At the r2SCAN level, BaVN<sub>2</sub> (Cmce) (at T = 300 K) shows an ω at 50% κ<sub>ph</sub> accumulation of 68 cm⁻¹ and an ω at 90% κ<sub>ph</sub> accumulation of 326 cm⁻¹. When MoS2 (2H, P63/mmc) is measured, the static permittivity is 6.28 (single crystal, along c, 298 K, derived from single-oscillator fit, infrared reflectance). At the r2SCAN and r2SCAN+rVV10 level, MoS2 (P-6m2) shows a static dielectric constant of 11. According to HSE06, N 1s in rocksalt yttrium(III) nitride (Fm-3m) has a core-electron binding energy (CEBE) measured from the VB top of 393.84 eV. According to r2SCAN, InIrO<sub>4</sub> (P2/c) (at T = 300 K) has a median MFP of heat-carrying phonons of 57 nm, a median group velocity v<sub>g</sub> of the heat carriers of 2.8 km/s and a median heat-carrier lifetime of 18 ps. According to HSE06, GdMnGe<sub>2</sub>O<sub>7</sub> (Cmme) has an optical permittivity ε<sub>opt</sub> of 3.95, a refractive index n of 1.99, a birefringence δ of 0.110, a normal-incidence reflectivity from ε<sub>∞</sub> of 0.109 and an electronic polarizability volume of 15.0 Å³ per formula unit. According to HSE06 + spin-orbit coupling, electron carriers in Pb<sub>3</sub>Zr<sub>2</sub>TiO<sub>9</sub> (Cm) has an absolute Seebeck coefficient S(T = 300 K) at doping level N = 1e+18 cm⁻³ of -480 μV/K, an absolute Seebeck coefficient S(T = 300 K) at doping level N = 1e+19 cm⁻³ of -287 μV/K, an absolute Seebeck coefficient S(T = 300 K) at doping level N = 1e+20 cm⁻³ of -121 μV/K and an absolute Seebeck coefficient S(T = 300 K) at doping level N = 1e+21 cm⁻³ of -29 μV/K. According to r2SCAN+U, GaCrTeO<sub>6</sub> (P4<sub>2</sub>nm) (at T = 600 K) has a third-order force as a percentage of the second-order force for classical thermal displacements of 17, a four-phonon share of heat-carrying phonon scattering in per cent of 6 and a percentage contribution of tunneling to thermal conductivity of 5. At the r2SCAN + spin-orbit coupling level, electrons in alpha-V2O5 (Pmmn) shows an absolute Seebeck coefficient S(T = 600 K) at doping level N = 1e+18 cm⁻³ of -731 μV/K, an absolute Seebeck coefficient S(T = 600 K) at doping level N = 1e+19 cm⁻³ of -532 μV/K, an absolute Seebeck coefficient S(T = 600 K) at doping level N = 1e+20 cm⁻³ of -336 μV/K and an absolute Seebeck coefficient S(T = 600 K) at doping level N = 1e+21 cm⁻³ of -154 μV/K. At the r2SCAN level, Sr<sub>2</sub>Sn<sub>3</sub>O<sub>8</sub> (P6<sub>3</sub>mc) (at T = 600 K) shows a lattice thermal conductivity along the a axis of 2.8 W/mK, a LTC along the b-axis of 2.8 W/mK and a κ<sub>L</sub> along c of 2.0 W/mK. According to r2SCAN, LiSmEu<sub>2</sub>O<sub>4</sub> (Pnma) has an average on-site force constant of Li of 104 N/m, an average on-site force constant of Sm of 220 N/m, an average on-site force constant of Eu of 112 N/m and an average on-site force constant of O of 111 N/m. According to r2SCAN+U, YCrIrO<sub>6</sub> (P-31c) (at T = 300 K) has a median MFP of heat-carrying phonons of 37 nm, a median group velocity v<sub>g</sub> of the heat carriers of 2.7 km/s and a median heat-carrier lifetime of 12 ps. According to r2SCAN+U, ZrTiMoO<sub>6</sub> (Pc) has an rms displacement of Mo along the a axis at 298 K of 0.059 angstrom, an rms displacement u<sub>rms</sub> of Mo along [010] at T = 298 K of 0.059 angstrom, a Mo c-axis RMS displacement at 298 K of 0.056 angstrom, an rms displacement of O along the a axis at 298 K of 0.078 angstrom, an rms displacement u<sub>rms</sub> of O along [010] at T = 298 K of 0.078 angstrom and an O c-axis RMS displacement at 298 K of 0.071 angstrom.